DFT results

Calculations on Hf2(BO4)(PO4) (space group I-4m2) (temperature: 300) with r2SCAN yield a κ_L along the highest-κ direction at 300 K (r2SCAN, BTE) of 20.89 W/(m K), a mean κ_lat at 300 K with no phonon–isotope scattering (r2SCAN phonon BTE) of 18.41 W/(m K), a four-phonon scattering fraction for heat-carrying modes at 300 K from the Boltzmann transport equation with r2SCAN of 3.8 %, a mean free path above which phonons carry half of the heat at 300 K (Boltzmann transport, r²SCAN) of 94.4 nm, a r2SCAN phonon thermal conductivity in the a direction at 300 K from Boltzmann transport theory of 16.99 W/(m K) and a BTE-calculated b-direction phonon thermal conductivity κ_ph at 300 K in r2SCAN of 16.99 W/(m K). With r2SCAN, we obtain for Cu2AuVSe4 (space group P-42m) (temperature: 300) a κ_L along the highest-κ direction at 300 K (r2SCAN, BTE) of 2.46 W/(m K), a mean κ_lat at 300 K with no phonon–isotope scattering (r2SCAN phonon BTE) of 2.38 W/(m K), a four-phonon scattering fraction for heat-carrying modes at 300 K from the Boltzmann transport equation with r2SCAN of 19.4 %, a mean free path above which phonons carry half of the heat at 300 K (Boltzmann transport, r²SCAN) of 123.1 nm, a r2SCAN phonon thermal conductivity in the a direction at 300 K from Boltzmann transport theory of 2.46 W/(m K) and a BTE-calculated b-direction phonon thermal conductivity κ_ph at 300 K in r2SCAN of 2.46 W/(m K). With r2SCAN+rVV10, we obtain for Ru2Se3S (space group R-3) (temperature: 300) a κ_L along the highest-κ direction at 300 K (r2SCAN, BTE) of 16.01 W/(m K), a mean κ_lat at 300 K with no phonon–isotope scattering (r2SCAN phonon BTE) of 14.73 W/(m K), a four-phonon scattering fraction for heat-carrying modes at 300 K from the Boltzmann transport equation with r2SCAN of 3.6 %, a mean free path above which phonons carry half of the heat at 300 K (Boltzmann transport, r²SCAN) of 57.7 nm, a r2SCAN phonon thermal conductivity in the a direction at 300 K from Boltzmann transport theory of 12.61 W/(m K) and a BTE-calculated b-direction phonon thermal conductivity κ_ph at 300 K in r2SCAN of 12.61 W/(m K). With r2SCAN+rVV10, we obtain for W2AsTe4 (space group P-3m1) (temperature: 300) a κ_L along the highest-κ direction at 300 K (r2SCAN, BTE) of 29.58 W/(m K), a mean κ_lat at 300 K with no phonon–isotope scattering (r2SCAN phonon BTE) of 20.57 W/(m K), a four-phonon scattering fraction for heat-carrying modes at 300 K from the Boltzmann transport equation with r2SCAN of 6.7 %, a mean free path above which phonons carry half of the heat at 300 K (Boltzmann transport, r²SCAN) of 118.9 nm, a r2SCAN phonon thermal conductivity in the a direction at 300 K from Boltzmann transport theory of 29.58 W/(m K) and a BTE-calculated b-direction phonon thermal conductivity κ_ph at 300 K in r2SCAN of 29.58 W/(m K). With r2SCAN, we obtain for TlBiO3 (space group R3c) (temperature: 300) a κ_L along the highest-κ direction at 300 K (r2SCAN, BTE) of 2.86 W/(m K), a mean κ_lat at 300 K with no phonon–isotope scattering (r2SCAN phonon BTE) of 2.80 W/(m K), a four-phonon scattering fraction for heat-carrying modes at 300 K from the Boltzmann transport equation with r2SCAN of 9.4 %, a mean free path above which phonons carry half of the heat at 300 K (Boltzmann transport, r²SCAN) of 21.4 nm, a r2SCAN phonon thermal conductivity in the a direction at 300 K from Boltzmann transport theory of 2.86 W/(m K) and a BTE-calculated b-direction phonon thermal conductivity κ_ph at 300 K in r2SCAN of 2.86 W/(m K). Calculations on Co2Al4O9 (space group P-3c1) (temperature: 300) with r2SCAN yield a κ_L along the highest-κ direction at 300 K (r2SCAN, BTE) of 38.27 W/(m K), a mean κ_lat at 300 K with no phonon–isotope scattering (r2SCAN phonon BTE) of 36.89 W/(m K), a four-phonon scattering fraction for heat-carrying modes at 300 K from the Boltzmann transport equation with r2SCAN of 1.6 %, a mean free path above which phonons carry half of the heat at 300 K (Boltzmann transport, r²SCAN) of 86.1 nm, a r2SCAN phonon thermal conductivity in the a direction at 300 K from Boltzmann transport theory of 35.65 W/(m K) and a BTE-calculated b-direction phonon thermal conductivity κ_ph at 300 K in r2SCAN of 35.65 W/(m K). With r2SCAN+rVV10, we obtain for Y3NTe3 (space group P21/c) a κ_L along the highest-κ direction at 300 K (r2SCAN, BTE) of 1.69 W/(m K). Calculations on HfNb3O6 (space group R-3) (temperature: 300) with r2SCAN yield a κ_L along the highest-κ direction at 300 K (r2SCAN, BTE) of 15.18 W/(m K), a mean κ_lat at 300 K with no phonon–isotope scattering (r2SCAN phonon BTE) of 14.01 W/(m K), a four-phonon scattering fraction for heat-carrying modes at 300 K from the Boltzmann transport equation with r2SCAN of 2.3 %, a mean free path above which phonons carry half of the heat at 300 K (Boltzmann transport, r²SCAN) of 153.6 nm, a r2SCAN phonon thermal conductivity in the a direction at 300 K from Boltzmann transport theory of 13.39 W/(m K) and a BTE-calculated b-direction phonon thermal conductivity κ_ph at 300 K in r2SCAN of 13.39 W/(m K). Calculations on SiTe2 (space group Fdd2) (temperature: 300) with r2SCAN yield a κ_L along the highest-κ direction at 300 K (r2SCAN, BTE) of 0.43 W/(m K), a mean κ_lat at 300 K with no phonon–isotope scattering (r2SCAN phonon BTE) of 0.35 W/(m K), a four-phonon scattering fraction for heat-carrying modes at 300 K from the Boltzmann transport equation with r2SCAN of 22.0 %, a mean free path above which phonons carry half of the heat at 300 K (Boltzmann transport, r²SCAN) of 3.4 nm, a r2SCAN phonon thermal conductivity in the a direction at 300 K from Boltzmann transport theory of 0.43 W/(m K) and a BTE-calculated b-direction phonon thermal conductivity κ_ph at 300 K in r2SCAN of 0.39 W/(m K). With r2SCAN+rVV10, we obtain for SbSe (space group Cmce) (temperature: 300) a κ_L along the highest-κ direction at 300 K (r2SCAN, BTE) of 2.22 W/(m K), a mean κ_lat at 300 K with no phonon–isotope scattering (r2SCAN phonon BTE) of 1.16 W/(m K), a four-phonon scattering fraction for heat-carrying modes at 300 K from the Boltzmann transport equation with r2SCAN of 18.2 % and a mean free path above which phonons carry half of the heat at 300 K (Boltzmann transport, r²SCAN) of 14.0 nm. With r2SCAN, we obtain for InGaTeO6 (space group P42nm) (temperature: 300) a κ_L along the highest-κ direction at 300 K (r2SCAN, BTE) of 14.19 W/(m K), a mean κ_lat at 300 K with no phonon–isotope scattering (r2SCAN phonon BTE) of 13.67 W/(m K), a four-phonon scattering fraction for heat-carrying modes at 300 K from the Boltzmann transport equation with r2SCAN of 3.8 %, a mean free path above which phonons carry half of the heat at 300 K (Boltzmann transport, r²SCAN) of 51.2 nm, a r2SCAN phonon thermal conductivity in the a direction at 300 K from Boltzmann transport theory of 13.21 W/(m K) and a BTE-calculated b-direction phonon thermal conductivity κ_ph at 300 K in r2SCAN of 13.21 W/(m K). Calculations on LaIr4Ge3P9 (space group R3) (temperature: 300) with r2SCAN yield a κ_L along the highest-κ direction at 300 K (r2SCAN, BTE) of 18.55 W/(m K), a mean κ_lat at 300 K with no phonon–isotope scattering (r2SCAN phonon BTE) of 17.63 W/(m K), a four-phonon scattering fraction for heat-carrying modes at 300 K from the Boltzmann transport equation with r2SCAN of 3.9 %, a mean free path above which phonons carry half of the heat at 300 K (Boltzmann transport, r²SCAN) of 200.8 nm, a r2SCAN phonon thermal conductivity in the a direction at 300 K from Boltzmann transport theory of 16.83 W/(m K) and a BTE-calculated b-direction phonon thermal conductivity κ_ph at 300 K in r2SCAN of 16.83 W/(m K). Calculations on KNaSnSi3As6 (space group P-1) with r2SCAN yield a κ_L along the highest-κ direction at 300 K (r2SCAN, BTE) of 0.85 W/(m K). With r2SCAN, we obtain for chalcopyrite BeSiN2 (space group I-42d) (temperature: 300, grain: 20) a κ_L along the highest-κ direction at 300 K (r2SCAN, BTE) of 205.09 W/(m K), a mean κ_lat at 300 K with no phonon–isotope scattering (r2SCAN phonon BTE) of 187.55 W/(m K), a four-phonon scattering fraction for heat-carrying modes at 300 K from the Boltzmann transport equation with r2SCAN of 2.1 %, a mean free path above which phonons carry half of the heat at 300 K (Boltzmann transport, r²SCAN) of 179.5 nm, a r2SCAN phonon thermal conductivity in the a direction at 300 K from Boltzmann transport theory of 166.64 W/(m K) and a BTE-calculated b-direction phonon thermal conductivity κ_ph at 300 K in r2SCAN of 166.64 W/(m K). With r2SCAN+rVV10, we obtain for HgAsP (space group Pna21) (temperature: 300) a κ_L along the highest-κ direction at 300 K (r2SCAN, BTE) of 1.30 W/(m K), a mean κ_lat at 300 K with no phonon–isotope scattering (r2SCAN phonon BTE) of 1.09 W/(m K), a four-phonon scattering fraction for heat-carrying modes at 300 K from the Boltzmann transport equation with r2SCAN of 20.1 %, a mean free path above which phonons carry half of the heat at 300 K (Boltzmann transport, r²SCAN) of 66.3 nm, a r2SCAN phonon thermal conductivity in the a direction at 300 K from Boltzmann transport theory of 1.12 W/(m K) and a BTE-calculated b-direction phonon thermal conductivity κ_ph at 300 K in r2SCAN of 0.85 W/(m K). Calculations on BaSi2-type barium digermanide (temperature: 300) with r2SCAN+rVV10 yield a κ_L along the highest-κ direction at 300 K (r2SCAN, BTE) of 1.29 W/(m K), a mean κ_lat at 300 K with no phonon–isotope scattering (r2SCAN phonon BTE) of 1.17 W/(m K), a four-phonon scattering fraction for heat-carrying modes at 300 K from the Boltzmann transport equation with r2SCAN of 9.3 %, a mean free path above which phonons carry half of the heat at 300 K (Boltzmann transport, r²SCAN) of 23.1 nm, a r2SCAN phonon thermal conductivity in the a direction at 300 K from Boltzmann transport theory of 1.02 W/(m K) and a BTE-calculated b-direction phonon thermal conductivity κ_ph at 300 K in r2SCAN of 1.29 W/(m K).